Within PBEsol on HSE06 geometries, Tc on Al's site in α-Al2O3 [R-3c] (charge +1, spin 3/2, about C3 symmetry) is found to have a net spin on all the Al atoms of 0.07 electrons, a net spin on all the O atoms of 0.71 electrons and a net spin on all the Tc atoms of 2.22 electrons. Within rev-vdW-DF2, Co(tmeda)Cl2 adsorbed on Si-terminated CoSi2(111) precovered with 8.1 Cl per nm² (1.49 nm² cell, tmeda: tetramethylethylenediamine) (remark: the surface itself rearranges) is found to have a net Bader charge on the adsorbate of 0.40 e, a work function change on adsorption of -0.66 eV and a highest harmonic wavenumber of the adsorbate of 3068 cm-1. Within optB88-vdW//rev-vdW-DF2, CH$_2$C(O)CC(CH)O adsorbed on Ir(211) already carrying 3.7 O adatoms per square nanometre (A = 1.09 nm²) (remark: the same calculation in rev-vdW-DF2 missed its lab check on clean surfaces) is found to have a formation energy (against CH4(g), H2O(g) and H2(g)) of 6.29 eV and a change in adsorption energy from the clean surface (positive if weaker) of 1.27 eV. An O atom (bonded to 2 Zr at 2.13 to 2.31 Å and 2 Hf at 2.17 to 2.30 Å; 3.5 Å from the defect's centre; 4.1 Å into the orthorhombic Hf0.5Zr0.5O2 from the electrode's outer plane that the polarization points away from) at interstitial H (1.5 Å into the orthorhombic Hf0.5Zr0.5O2 from the electrode's outer plane that the polarization points away from) in a stack of orthorhombic Hf0.5Zr0.5O2 between W(001) electrodes was studied in r2SCAN ΔSCF (remark: atoms' shifts narrowly missed their lab check; one small model of the interface; the oxide's binding energies are probably too high), where its core-level O 1s binding energy (from the Fermi level, calibrated to one measured line) equals 531.03 eV.